According to r2SCAN, from the optical spectrum, PdHg₄ (#229) has a Drude plasma frequency of 4.11 eV.
At the r2SCAN, from the optical spectrum level, BaPt₅ (#191) shows a Drude plasma frequency of 4.46 eV.
At the r2SCAN+rVV10, from the optical spectrum level, CaYPt2P2 (P-6m2) shows a Drude plasma frequency of 4.48 eV.
At the r2SCAN, from the optical spectrum level, LiMgIn₂ (#139) shows a Drude plasma frequency of 8.12 eV.
According to r2SCAN+rVV10, from the optical spectrum, CsFe2P2 (I4/mmm) has a Drude plasma frequency of 2.56 eV.
At the r2SCAN, from the optical spectrum level, RhTe2 (Pnnm) shows a Drude plasma frequency of 4.13 eV.
According to r2SCAN, from the optical spectrum, Sr2Mg14Cd3 (R-3m) has a Drude plasma frequency of 4.21 eV.
According to r2SCAN, from the optical spectrum, SrPdHg₂ (#63) has a Drude plasma frequency of 4.53 eV.
According to r2SCAN, from the optical spectrum, ThCo₂Si₂ (#139) has a Drude plasma frequency of 4.31 eV.
According to r2SCAN+rVV10, from the optical spectrum, In₄Sn (#164) has a Drude plasma frequency of 8.95 eV.
According to r2SCAN, from the optical spectrum, MgPtIn2 (Fm-3m) has a Drude plasma frequency of 6.03 eV.
At the r2SCAN, from the optical spectrum level, Na₅Pt₃B (#189) shows a Drude plasma frequency of 4.32 eV.